Simulation summary

crystal  symmetry  system  theory  remark  result
Nb4VW3  Cmmm  -  r²SCAN+SOC  -  D(E) averaged from about 0.4 eV below to about 0.4 eV above EF 0.966 states/eV per atom; formation energy referenced to the Cmmm phases of V5W3 and Nb5W3 29.49 meV/atom
TiMn2Sb  Fm-3m  Pb_{Sb}, substitution level 1/8  r²SCAN  doubtful  D(E) averaged from about 0.4 eV below to about 0.4 eV above EF 0.609 states/eV per atom; spin polarization near EF -33.46 %; total spin moment per cell 37.25 Bohr magnetons; largest local spin magnetic moment μ_spin 2.996 Bohr magnetons